Cs2SnCl2I2 (space group I4/mmm), neutral missing Cl atom, 35-atom simulation cell, with respect to the elemental phases / WC (remark: doubtful: it includes the strain energy of another functional's geometry) / formation energy 3.43 eV
La3Se2S (space group P-3m1), neutral Se-on-S antisite defect, 24-atom simulation cell, with respect to the elemental phases / vdW-DF3-opt2 (remark: doubtful: it includes the strain energy of another functional's geometry) / formation energy 0.60 eV
WNi6Ga (space group P4/mmm), neutral missing Ga atom, 32-atom simulation cell, with respect to the elemental phases / PBEsol / formation energy 2.23 eV
Ga4Al3AsSb6 (space group P1), neutral As-on-Al antisite defect (site 1 of 3), 42-atom simulation cell, with respect to the elemental phases / AM05 (remark: doubtful: it includes the strain energy of another functional's geometry) / formation energy 1.38 eV
BaInGe (space group P3m1), neutral Ge-on-In antisite, 27-atom cell, from the pure elements / r²SCAN / formation energy 0.26 eV
Ta2AlC MAX phase (space group P63/mmc), neutral H interstitial, 32-atom cell, from the pure elements / PBEsol / formation energy 0.22 eV
In4AlPAs4 (space group Cm), neutral Al-on-In antisite defect (site 4 of 4), 30-atom simulation cell, with respect to the elemental phases / LDA (remark: doubtful: it includes the strain energy of another functional's geometry) / formation energy -0.38 eV
TaWMoP3 (space group Pmm2), neutral missing P atom (site 6 of 6), 48-atom simulation cell, with respect to the elemental phases / PBEsol / formation energy 3.71 eV
IrAu2Zn5 (space group C2/m), neutral missing Zn atom (next to 4 Ir and 8 Zn), 32-atom simulation cell, with respect to the elemental phases / PBEsol (remark: doubtful) / formation energy 0.17 eV
Pb4F7I (space group Cmcm), neutral missing Pb atom (11-fold site), 24-atom simulation cell, with respect to the elemental phases / r²SCAN+rVV10 (remark: doubtful: the cell's symmetry or starting geometry may have kept it from a lower structure) / formation energy 6.00 eV
KBi2SbO6 (space group R3), neutral missing K atom, 40-atom simulation cell, with respect to the elemental phases / r²SCAN / formation energy 3.39 eV
Au2InAl3 (space group P-4m2), neutral Au-on-In antisite defect, 24-atom simulation cell, with respect to the elemental phases / r²SCAN / formation energy 0.40 eV